DFT results

4-layer stack of InSe in AbbA BccB CbbC BaaB stacking, sites lettered from the bottom, anions in capitals by HSE06-D3(BJ) on r2SCAN+rVV10 geometries (remark: not checked against measurements) → change in electrostatic potential from the bottom vacuum to the top vacuum 1.0 mV, 2D polarization Pz (+z upward, normal to the layers) 0.009 pC/m
parallel bilayer of H-WTe2 on H-MoTe2 midway between AbA BcB and AbA CaC stacking, sites lettered from the bottom, anions in capitals, strained to a common lattice by optB86b-vdW (remark: not checked against measurements) → change in electrostatic potential from the bottom vacuum to the top vacuum 37.3 mV
MoSSe/MoSe2 van der Waals bilayer (AbA CbC, upper layer ordered S-Mo-Se from the interface), sites lettered from the bottom, anions in capitals, strained to a common lattice by HSE06-D3(BJ) on r2SCAN+rVV10 geometries (remark: not checked against measurements) → change in electrostatic potential from the bottom vacuum to the top vacuum 700.1 mV
3R-stacked bilayer MoSe2 (AbA BcB), under a vertical pressure of 2 GPa, sites lettered from the bottom, anions in capitals by HSE06-D3(BJ) on r2SCAN+rVV10 geometries (remark: not checked against measurements) → change in electrostatic potential from the bottom vacuum to the top vacuum -73.0 mV
bilayer of WSSe (S-W-Se from the bottom) on MoSSe (Se-Mo-S from the bottom) in AbA BaB stacking, sites lettered from the bottom, anions in capitals, strained to a common lattice by rev-vdW-DF2 (remark: not checked against measurements) → change in electrostatic potential from the bottom vacuum to the top vacuum 15.7 mV, interlayer shear phonon frequency with the layers treated as rigid 17.4 cm-1, rigid-layer breathing mode frequency 32.3 cm-1
antiparallel bilayer of SnSe2 on HfSe2 in AbC CbA stacking, sites lettered from the bottom, anions in capitals, strained to a common lattice by HSE06-D3(BJ) on r2SCAN+rVV10 geometries (remark: not checked against measurements) → change in electrostatic potential from the bottom vacuum to the top vacuum 35.2 mV
5-layer stack of MoS2 in AbA CaC AcA BaB AbA stacking, sites lettered from the bottom, anions in capitals by HSE06-D3(BJ) on r2SCAN+rVV10 geometries (remark: not checked against measurements) → change in electrostatic potential from the bottom vacuum to the top vacuum 102.7 mV, 2D polarization Pz (+z upward, normal to the layers) 0.909 pC/m
rhombohedral-stacked bilayer BN (Ab Bc from bottom to top), sites lettered from the bottom, anions in capitals by optB86b-vdW (remark: not checked against measurements) → change in electrostatic potential from the bottom vacuum to the top vacuum 139.5 mV, interlayer shear phonon frequency with the layers treated as rigid 35.8 cm-1, rigid-layer breathing mode frequency 87.9 cm-1, average electrostatic potential at the top-layer atoms relative to the bottom-layer atoms 135.3 mV